Calculated properties

Compound; Symmetry; System; Method; Remark; Result
OsAl; Pm-3m; In migration by the vacancy mechanism, on Os's site, paired with a vacancy of Os; r2SCAN; -; "Bader charge on In in the most stable configuration -0.26 e; In magnetic moment in the lowest-energy configuration 0 μ_B; ΔV_rel (ground state) 6.8 Å³; shortest In-Al distance in the lowest-energy state 2.73 Å; shortest In-Os distance in the lowest-energy state 2.93 Å"
W2C; P-31m, trigonal; indium diffusing by the vacancy mechanism, on W's site, paired with a vacancy of W; r2SCAN; -; "Bader charge on In in the most stable configuration 0.36 e; In magnetic moment in the lowest-energy configuration 0 μ_B; ΔV_rel (ground state) 1.1 Å³; shortest In-C distance in the lowest-energy state 2.55 Å; shortest In-W distance in the lowest-energy state 2.73 Å"
NbN; P-6m2, hexagonal; added In atom, having taken the site of one Nb, which it pushed off; r2SCAN; -; "q_Bader(In) 0.67 e; In magnetic moment 0 μ_B; relaxation volume 30.8 Å³; minimum In-N distance 2.12 Å; minimum In-Nb distance 2.31 Å"
pristine InAs(110); -; "surface In atom (bonded to 3 As, and to N of the adsorbate; 0.2 Å below the adsorbate-free surface's top heavy atom) beside the adsorbed product of the step NH3 → NH2* + H* (NH3 dissociates at a bond to H), coverage 0.64 per nm²"; r²SCAN on r²SCAN+rVV10 geometries; the product may have lower forms; "In Bader charge (ground state) 1.04 e; Bader charge of In with the core hole (hole charge included) 1.20 e"
hydroxylated bixbyite In2O3(111), with 3.4 bridging OH per nm²; -; "surface In atom (bonded to 5 O, and to O of the adsorbate; 1.4 Å below the adsorbate-free surface's top heavy atom; one of 2 alike) beside reacted hexafluoroacetylacetone (enol) (split into C5HF6O2 (on In) and H (on O)), coverage 0.56 per nm²"; r²SCAN on r²SCAN+rVV10 geometries; other products may be lower; "In Bader charge (ground state) 1.95 e; Bader charge of In with the core hole (hole charge included) 2.38 e; initial-state In 3d5/2 CLS range over like atoms (max − min) 0.07 eV"
In substituted at the W position in non-crystalline Ta40W35Si25; -; mean over sites; r2SCAN; a learned potential made the glass; "QTAIM charge of In -0.09 e; QTAIM atomic volume of In 17.1 Å³; μ(In) 0 μ_B; first-neighbour distance of the In atom 2.58 Å"